At the sX-LDA level, Hf2SiGe [P4/mmm] (remark: doubtful: it includes the strain energy of another functional's geometry) shows an excess enthalpy over a mechanical mixture of Fm3̄m HfSi and Fm3̄m HfGe of 3.219 meV atom⁻¹.